Computed values

GGA-PBEsol predicts that the polar Pca2₁ phase of ZrO<sub>2</sub> with 12.5 cat.% Al and compensating vacancies on 3.12% of O sites ((001) film at +2% biaxial strain, one quasi-random Zr28Al4O62 cell) (remark: not checked against measurements; the polar phase is strongly distorted; a more distorted form of the stress-free polar phase is lower; linear only in small fields) has a mean static permittivity (at fixed strain) of 32.2, a static permittivity normal to the film (at fixed strain) of 40.1, a static permittivity along the long axis a (at fixed strain) of 23.7, a static permittivity along b (at fixed strain) of 32.9 and a static permittivity along the polar axis c (at fixed strain) of 40.1.